When manganese rhodium arsenide (MnRhAs) [No. 189] is calculated with r2SCAN meta-GGA, the occupation n_4p per As atom is 3.8 and the centroid of the occupied As 4p PDOS (E$_{F}$ = 0) is -4.98 eV.

We ran r2SCAN+rVV10 on C$_{8}$H$_{16}$B$_{2}$CaN$_{4}$ [No. 68] and found that its occupation n_2p per B atom is 2.8, its B 2p-band center vs. VBM (occupied states) is -0.49 eV, its occupation n_2p per C atom is 2.8, its C 2p-band center vs. VBM (occupied states) is -4.91 eV, its occupation n_2p per N atom is 3.6 and its N 2p-band center vs. VBM (occupied states) is -3.85 eV.

When K2LiCdF6 [Fm-3m] is calculated with r2SCAN meta-GGA, the occupation n_3p per K atom is 6.0, the centroid of the occupied K 3p PDOS (E$_{F}$ = 0) is -10.11 eV, the occupation n_4d per Cd atom is 9.7, the centroid of the occupied Cd 4d PDOS (E$_{F}$ = 0) is -5.82 eV, the occupation n_2p per F atom is 5.7 and the centroid of the occupied F 2p PDOS (E$_{F}$ = 0) is -1.70 eV.

When calcium gallium germanide (Ca$_{5}$Ga$_{2}$Ge$_{5}$) [No. 12] is calculated with r2SCAN meta-GGA, the occupation n_4p per Ge atom is 3.4 and the centroid of the occupied Ge 4p PDOS (E$_{F}$ = 0) is -2.09 eV.

We ran r2SCAN+rVV10 on AgGe$_{2}$SbTe$_{4}$ [No. 42] and found that its occupation n_4d per Ag atom is 9.9, its centroid of the occupied Ag 4d PDOS (E$_{F}$ = 0) is -4.31 eV, its occupation n_4s per Ge atom is 1.9, its centroid of the occupied Ge 4s PDOS (E$_{F}$ = 0) is -7.71 eV, its occupation n_4p per Ge atom is 2.2 and its occupation n_5s per Sb atom is 1.9.

We ran r2SCAN+rVV10 on SnTeSe$_{4}$ [No. 12] and found that its occupation n_4p per Se atom is 4.4 and its Se 4p-band center vs. VBM (occupied states) is -2.66 eV.

We ran r2SCAN meta-GGA on strontium aluminum germanide (Sr$_{4}$AlGe$_{3}$) [No. 25] and found that its occupation n_3p per Al atom is 2.8, its centroid of the occupied Al 3p PDOS (E$_{F}$ = 0) is -1.61 eV, its occupation n_4s per Ge atom is 1.6, its centroid of the occupied Ge 4s PDOS (E$_{F}$ = 0) is -8.27 eV, its occupation n_4p per Ge atom is 3.6 and its centroid of the occupied Ge 4p PDOS (E$_{F}$ = 0) is -2.10 eV.

We ran r2SCAN meta-GGA on ZnIn2TiO6 [R3] and found that its occupation n_3d per Ti atom is 1.9, its Ti 3d-band center vs. VBM (occupied states) is -3.06 eV, its occupation n_2p per O atom is 5.0 and its O 2p-band center vs. VBM (occupied states) is -2.29 eV.

When lead yttrium oxide (Pb$_{2}$Y$_{2}$O$_{7}$) [No. 227] is calculated with r2SCAN meta-GGA, the occupation n_2p per O atom is 4.9 and the O 2p-band center vs. VBM (occupied states) is -2.11 eV.

When lanthanum cobalt silicide (La$_{3}$CoSi$_{3}$) [No. 12] is calculated with r2SCAN meta-GGA, the occupation n_3p per Si atom is 2.9 and the centroid of the occupied Si 3p PDOS (E$_{F}$ = 0) is -2.46 eV.

When the Fe-Ni-Ga compound FeNi$_{2}$Ga$_{3}$ [No. 123] is calculated with r2SCAN meta-GGA, the occupation n_4p per Ga atom is 2.4 and the centroid of the occupied Ga 4p PDOS (E$_{F}$ = 0) is -4.70 eV.

We ran r2SCAN meta-GGA on WC-type zirconium monotelluride and found that its occupation n_4d per Zr atom is 3.3, its centroid of the occupied Zr 4d PDOS (E$_{F}$ = 0) is -2.54 eV, its occupation n_5s per Te atom is 1.6, its centroid of the occupied Te 5s PDOS (E$_{F}$ = 0) is -12.70 eV, its occupation n_5p per Te atom is 4.3 and its centroid of the occupied Te 5p PDOS (E$_{F}$ = 0) is -4.46 eV.

We ran r2SCAN meta-GGA on copper iron chromium sulfide (CuFe$_{3}$Cr$_{8}$S$_{16}$) [No. 115] and found that its occupation n_3d per Cu atom is 9.7, its centroid of the occupied Cu 3d PDOS (E$_{F}$ = 0) is -2.01 eV, its occupation n_3d per Fe atom is 6.3, its centroid of the occupied Fe 3d PDOS (E$_{F}$ = 0) is -3.70 eV, its occupation n_3d per Cr atom is 4.7 and its centroid of the occupied Cr 3d PDOS (E$_{F}$ = 0) is -2.67 eV.

We ran r2SCAN meta-GGA on dysprosium silver selenide (DyAgSe$_{2}$) [No. 19] and found that its occupation n_4d per Ag atom is 9.8, its Ag 4d-band center vs. VBM (occupied states) is -3.58 eV, its occupation n_5d per Dy atom is 1.8, its occupation n_4p per Se atom is 4.8 and its Se 4p-band center vs. VBM (occupied states) is -2.68 eV.

When EuHfO$_{3}$Cl [No. 12] is calculated with r2SCAN meta-GGA, the occupation n_5d per Eu atom is 1.2, the Eu 5d-band center vs. VBM (occupied states) is -2.42 eV, the occupation n_4f per Eu atom is 6.2, the Eu 4f-band center vs. VBM (occupied states) is -0.92 eV, the occupation n_5d per Hf atom is 1.7 and the Hf 5d-band center vs. VBM (occupied states) is -3.14 eV.

We ran r2SCAN meta-GGA on sodium ruthenium fluoride (NaRuF5) [C2/c] and found that its occupation n_4d per Ru atom is 5.6, its Ru 4d-band center vs. VBM (occupied states) is -3.73 eV, its occupation n_2p per F atom is 5.6 and its F 2p-band center vs. VBM (occupied states) is -4.50 eV.

When nickel gallate [No. 160] is calculated with r2SCAN+U, the occupation n_2p per O atom is 5.0 and the O 2p-band center vs. VBM (occupied states) is -3.53 eV.

When rubidium silver iridium chloride (Rb2AgIrCl6) [Fm-3m] is calculated with r2SCAN+rVV10, the occupation n_3p per Cl atom is 5.5 and the Cl 3p-band center vs. VBM (occupied states) is -3.08 eV.

When magnesium titanium tantalum nitride (Mg$_{3}$Ti$_{2}$TaN$_{6}$) [No. 12] is calculated with r2SCAN meta-GGA, the occupation n_3d per Ti atom is 2.3, the centroid of the occupied Ti 3d PDOS (E$_{F}$ = 0) is -4.54 eV, the occupation n_5d per Ta atom is 2.8, the centroid of the occupied Ta 5d PDOS (E$_{F}$ = 0) is -5.59 eV, the occupation n_2p per N atom is 4.5 and the centroid of the occupied N 2p PDOS (E$_{F}$ = 0) is -4.58 eV.

We ran r2SCAN+rVV10 on C3H5N5O2 [C2/c] and found that its occupation n_2p per N atom is 3.4 and its N 2p-band center vs. VBM (occupied states) is -5.09 eV.

We ran r2SCAN meta-GGA on Sc3CoRh2 [P4/mmm] and found that its occupation n_3d per Sc atom is 1.8, its centroid of the occupied Sc 3d PDOS (E$_{F}$ = 0) is -2.29 eV, its occupation n_3d per Co atom is 7.9, its centroid of the occupied Co 3d PDOS (E$_{F}$ = 0) is -1.86 eV, its occupation n_4d per Rh atom is 8.4 and its centroid of the occupied Rh 4d PDOS (E$_{F}$ = 0) is -2.79 eV.

We ran r2SCAN meta-GGA on the Co-Ni-Al compound Co$_{3}$NiAl$_{4}$ [No. 123] and found that its occupation n_3d per Co atom is 8.1, its centroid of the occupied Co 3d PDOS (E$_{F}$ = 0) is -2.00 eV, its occupation n_3d per Ni atom is 9.0, its centroid of the occupied Ni 3d PDOS (E$_{F}$ = 0) is -2.54 eV, its occupation n_3p per Al atom is 2.3 and its centroid of the occupied Al 3p PDOS (E$_{F}$ = 0) is -4.45 eV.

We ran r2SCAN+rVV10 on LaPuO$_{2}$Br$_{2}$ [No. 99] and found that its occupation n_5f per Pu atom is 5.2, its Pu 5f-band center vs. VBM (occupied states) is -1.04 eV, its occupation n_2p per O atom is 4.7, its O 2p-band center vs. VBM (occupied states) is -4.48 eV, its occupation n_4p per Br atom is 5.3 and its Br 4p-band center vs. VBM (occupied states) is -4.32 eV.

We ran r2SCAN meta-GGA on the La-Ni-Ga compound LaNi$_{2}$Ga$_{2}$ [No. 70] and found that its occupation n_5d per La atom is 2.2, its centroid of the occupied La 5d PDOS (E$_{F}$ = 0) is -2.62 eV, its occupation n_4f per La atom is 0.2, its centroid of the occupied La 4f PDOS (E$_{F}$ = 0) is -1.83 eV, its occupation n_3d per Ni atom is 8.9 and its centroid of the occupied Ni 3d PDOS (E$_{F}$ = 0) is -1.96 eV.